Computed values

crystal; space group; system; functional; remark; A_iso(²⁹Si) [MHz]; axial component b of the ²⁹Si hyperfine tensor (A∥ = a + 2b) [MHz]
4H-SiC; -; cobalt in an interstitial position, 4H polytype, charge 0, spin 1/2, about Cs symmetry, nucleus: Si with 4 C at 1.86 to 1.98 Å and 1 Co at 2.24 Å, 2.24 Å from the atom with the most spin; DFT-HSE06; "this charge is never the stable one; the isotropic part lacks core polarization"; 11.5; -0.24
diamond cubic Si; -; cadmium in an interstitial position, charge +1, spin 1/2, about Td symmetry, nucleus: Si with 4 Si at 2.34 to 2.47 Å and 1 Cd at 2.54 Å, 2.54 Å from the atom with the most spin, mean of 4 alike; r2SCAN on HSE06 geometries; "this charge is never the stable one; probably depends on the cell's size; the isotropic part lacks core polarization"; -53.3; 1.05
beta-Si3N4; P63/m; C on Si's site next to O on N's site, charge 0, spin 1/2, on the N site with 3 Si at a mean 1.73 Å, about Cs symmetry, nucleus: Si with 4 N at 1.73 to 1.74 Å, 4.68 Å from the atom with the most spin, mean of 2 alike; DFT-HSE06; the isotropic part lacks core polarization; -4.21; 0.12
α-quartz SiO2; -; complex of a substitutional phosphorus impurity at the silicon site and a substitutional magnesium impurity at the silicon site, charge 0, spin 1/2, about C1 symmetry, nucleus: Si with 4 O at 1.58 to 1.64 Å, 4.02 Å from the atom with the most spin; DD-PBE0 on HSE06 geometries; "HSE06, which gave the structure, may spread the hole too far; the isotropic part lacks core polarization"; 1.60; -0.41
zinc-blende SiGe; -; vacant silicon site, an ordered alloy, charge +1, spin 1/2, about C3v symmetry, nucleus: Si with 4 Ge at 2.40 Å, 4.68 Å from the atom with the most spin, mean of 3 alike; DFT-HSE06; "sensitive to the k-mesh; the isotropic part lacks core polarization"; 2.95; -0.30